DFT results

Crystal	Theory	Remark	Electron-phonon resistivity at 300 K [μΩ-cm]
C14 zirconium dialuminide	r2SCAN	doubtful	33